orthorhombic Ba$_{4}$SeTe$_{3}$ (#65)
functional: optB86b-vdW
theoretical widest gap near the Fermi level: 1.631 eV
theoretical gap between filled and empty levels: 1.631 eV